| crystal | symmetry | system | functional | remark | work function Φ [eV] |
|---|---|---|---|---|---|
| Hf3SiN(110) | Cmcm, no. 63 | thickness t = 6.4 Å | optB88-vdW | - | 3.69 |
| SrNiSiN | P4/nmm | (100) surface, 7.5 Å film | DFT-LDA | - | 3.23 |
| Pd3AuSn | - | slab cut parallel to the (001) plane, with a thickness of about 9 Å, orientation given in the ordered crystal's own axes | HSE06 hybrid DFT | - | 4.88 |
| InBi (indium monobismuthide) | Pmmn, no. 59 | (010) slab, thickness t = 11.3 Å | DFT (PBEsol) | - | 4.09 |
| In2GaTe2Se(100) | Imm2, no. 44 | thickness t = 8.4 Å | HSE06 hybrid DFT | - | 4.62 |
| ScAuAgGa(110) | F-43m, no. 216 | thickness t = 6.9 Å | DFT (PBEsol) | doubtful: the cells may differ in a second way, such as a distortion that only some of them made, so their differences needn't come from the stated change | 4.17 |
| WRu6Al5 | Cmmm | (010) surface, 12.7 Å film | r2SCAN meta-GGA | - | 4.70 |
| LaAg2Zn(11-20) | R-3m, no. 166 | thickness t = 6.9 Å | r2SCAN meta-GGA | - | 3.51 |
| ordered YTe0.5Se0.5(11-20) | P6_3/mmc, no. 194 | thickness t = 8.2 Å | DFT (PBEsol) | - | 3.12 |
| Ca2MgRh3(10-10) | P6_3/mmc, no. 194 | thickness t = 9.5 Å | BLYP | - | 1.98 |
| ordered Hg0.5Zn0.5O(10-10) | R-3m, no. 166 | thickness t = 5.5 Å | DFT-LDA | - | 4.94 |
| NbRu6Al5 | Immm | (001) surface, 6.4 Å film | HSE06 hybrid DFT | - | 4.65 |
| PdAuCuSn2 | - | slab cut parallel to the (11-20) plane, thickness: approx. 9 Å, indexing: ordered cell, substitution: Sb for outermost Sn | BEEF-vdW | - | 4.68 |
| Hf4Zr2CN5(010) | C2/m, no. 12 | thickness t = 9.6 Å | DFT (PBEsol) | - | 3.10 |
| VPd2(100) | Immm, no. 71 | thickness t = 9.4 Å | r2SCAN meta-GGA | - | 4.32 |
| ZrTi2C3(110) | I4/mmm, no. 139 | thickness t = 6.7 Å | DFT-LDA | - | 4.52 |
| Zr6AuAg(100) | I4/mmm, no. 139 | thickness t = 9.0 Å | HSE06 hybrid DFT | - | 3.85 |
| Ti3Ga(100) | Pmmn, no. 59 | thickness t = 9.2 Å | DFT (PBEsol) | - | 4.39 |
| MgB2 | - | (10-11) film, about 11 Å thick, with Au for the outermost Mg | HSE06 hybrid DFT | - | 4.41 |
| HfTa5Mn6(010) | Cmmm, no. 65 | thickness t = 19.4 Å | optPBE-vdW | - | 4.88 |
| V2MoO6(100) | P4_2/mnm, no. 136 | thickness t = 9.3 Å | r2SCAN meta-GGA | - | 5.87 |
| PdTa2Te6 | C2/m, no. 12 | free-standing 2D crystal, 1L | optPBE-vdW | - | 4.88 |
| Zr2TiGe2 | P4/mbm | (101) surface, 11.6 Å film | DFT (PBEsol) | - | 3.76 |
| Ru3Pt5 | P4/mmm | (110) surface, 3.8 Å film | DFT (PBEsol) | - | 5.62 |
| Ti4SiBi2(101) | I4/mcm, no. 140 | thickness t = 8.9 Å | HSEsol | - | 3.82 |
| Sc2TeS | R3m | (11-20) surface, 7.5 Å film | DFT (PBEsol) | - | 3.48 |
| Ag4Al3 | R-3m | (11-20) surface, 4.3 Å film | SCAN+rVV10 | - | 4.41 |
| NbIr2 | I41/amd | (101) surface, 7.7 Å film | DFT (PBEsol) | - | 4.45 |
| PtIn2(101) | I4/mcm, no. 140 | thickness t = 10.6 Å | r2SCAN meta-GGA | - | 4.36 |
| orthorhombic barium vanadium trisulfide(010) | - | thickness t = 11.4 Å | HSEsol | doubtful: this k-mesh is coarse for a metal | 3.94 |
| ordered Ge0.75Si0.25C(010) | Cm, no. 8 | thickness t = 9.8 Å | r2SCAN meta-GGA | - | 4.87 |
| Mg4Sc3Ag(110) | P4/mmm, no. 123 | thickness t = 9.8 Å | DFT (PBEsol) | - | 3.80 |